Simulation summary

ZnMoN2(11-20) slab in P63/mmc, t_film = 7.2 Å / r2SCAN (remark: doubtful: the gap is so narrow that the bands may be crossed or inverted) / computed band gap: 0.08 eV
CoNi in P-3m1, neutral Ni vacancy, 36-atom simulation cell / r2SCAN / density of states within about 0.4 eV of the Fermi level: 0.871 states/eV per atom / spin polarisation near the Fermi level: -66.05 % / largest spin moment on one atom: 1.905 μB
AmCl3 (americium trichloride) in P63/m, (0001) surface, t_film = 6.2 Å / LDA+U / surface energy: 0.58 J/m²
CrRu2(10-10) slab in P63/mmc, t_film = 7.1 Å / PBEsol / surface energy: 3.14 J/m²
ferroelectric LiNbO3 in R3c, neutral F interstitial, 40-atom cell, from the pure elements / HSE06 (remark: doubtful: it includes the strain energy of another functional's geometry) / defect formation energy: 0.62 eV
W2TiMoTe8 in Pmm2, In-on-Ti substitution, 1 out of 4 / r2SCAN (remark: doubtful: it includes the strain energy of another functional's geometry) / substitution energy: 3.10 eV
Zr2TiN2 in C2/m / PBEsol / energy of formation: -1.66 eV per atom
ordered Mg0.5Hg0.5Se0.5Te0.5 in Pmm2, neutral Mg vacancy, relative to the pure elements, supercell of 32 atoms / PBEsol (remark: doubtful) / defect formation energy: 3.48 eV
Cd4As5P3 in P1 / SevenNet-l3i5 (machine-learned potential) / energy of formation: -0.09 eV per atom
Hf3Si3N8 in C2, In-on-Si substitution (site 2 of 2), 1 out of 6 / r2SCAN / substitution energy: 2.05 eV
Rh6Bi3Te8Se in P1, large pair separation / r2SCAN+SOC (remark: doubtful: it includes the strain energy of another functional's geometry) / interaction energy of the pair (negative for attraction): -0.021 eV
Sn6GeSi5 in P3m1, neutral F interstitial, relative to the pure elements, supercell of 36 atoms / LDA (remark: doubtful: it includes the strain energy of another functional's geometry) / defect formation energy: -2.97 eV
TiMoVO6(100) slab in P42nm, t_film = 7.0 Å / HISS (remark: doubtful: this k-mesh is coarse for a metal) / electron affinity: 5.28 eV
In3GaSb4 in C2, Te substituting for Sb (site 1 of 2), 1 in 12 / mBEEF / density of states within about 0.4 eV of the Fermi level: 0.417 states/eV per atom
CdAs2 (cadmium diarsenide) in I4122, Bi-on-Cd substitution, 1 out of 8 / MS-PBEl (remark: doubtful: it includes the strain energy of another functional's geometry) / substitution energy: 1.34 eV
CaRuO4 in I41/amd, Os substituting for Ru, 1 in 8 / r2SCAN+rVV10 / net spin moment of the cell: 0.000 μB / largest spin moment on one atom: 0.890 μB
TeBr4 (tellurium(IV) bromide) in P-1, neutral Li interstitial, 30-atom host supercell, Br-rich regime / r2SCAN+D3(BJ) (remark: doubtful: it includes the strain energy of another functional's geometry) / defect formation energy: -2.28 eV
ZrRh5Si in P4/mmm, Fe-on-Rh substitution (11-fold site), 1 out of 20 / r2SCAN+rVV10 (remark: doubtful: it includes the strain energy of another functional's geometry) / substitution energy: 0.65 eV
ZrNbNiP(010) slab in P21/m, t_film = 7.1 Å / PBEsol / computed band gap: 0.00 eV
Mg3BN3 in P4/mmm, Ga substituting for B, 1 in 8 / DD-PBE0 / computed gap between filled and empty levels: 1.522 eV
ScFe4Ga4Al4 in I4/mmm / r2SCAN / density of states within about 0.4 eV of the Fermi level: 0.474 states/eV per atom / spin polarisation near the Fermi level: -29.52 % / largest spin moment on one atom: 2.081 μB
CsRbTe3(110) slab in Cmc21, t_film = 6.8 Å / LDA / ionization potential: 4.07 eV
Ru2Co3Al5(101) slab in P4/mmm, t_film = 11.3 Å / HSE06 (remark: doubtful: it includes the strain energy of another functional's geometry) / surface energy: 2.90 J/m²
stibnite Sb2S3 in Pnma, Se substituting for S (3-fold site), 1 in 24 / r2SCANh / computed widest gap near the Fermi level: 1.833 eV / computed gap between filled and empty levels: 1.833 eV [measured: undoped Sb2S3 (orthorhombic, Pnma): band gap 1.72 eV (298 K, direct)]
CoPdNi10 in Imm2, neutral Ni vacancy (site 4 of 7), 36-atom simulation cell / r2SCAN+rVV10 / density of states within about 0.4 eV of the Fermi level: 1.266 states/eV per atom / spin polarisation near the Fermi level: -76.44 % / net spin moment of the cell: 28.2 μB / largest spin moment on one atom: 2.090 μB
ordered Rb0.8K0.2H in R-3m, Ca-on-Rb substitution (site 2 of 2), 1 out of 12 / PBEsol / substitution energy: 0.04 eV
Co2Ni7, (11-20) slab, ~8 Å thick ({211} of the parent cubic lattice), outermost Ni replaced by Fe / HSE06 / density of states within about 0.2 eV of the Fermi level: 0.210 states/eV per atom / spin polarisation near the Fermi level: 6.64 % / largest spin moment on one atom: 3.336 μB
NaLi2Sc6Nb3N12 in Fmm2 / r2SCAN+D3(BJ) / volume: 11.0 Å³ per atom
Mg2Ni3B in R-3m, neutral Mg vacancy, 24-atom simulation cell / LDA / density of states within about 0.4 eV of the Fermi level: 0.557 states/eV per atom
ScAsTe in P4/nmm / LDA / density of states within about 0.4 eV of the Fermi level: 0.309 states/eV per atom
KAgOsCl6 in P312, I-on-Cl substitution, 1 out of 18 / r2SCAN (remark: doubtful: the cells may differ in a second way, such as a distortion that only some of them made, so their differences needn't come from the stated change) / substitution energy: 0.49 eV
CaNi2P4 in Fddd / SevenNet-l3i5 (machine-learned potential) / volume: 16.4 Å³ per atom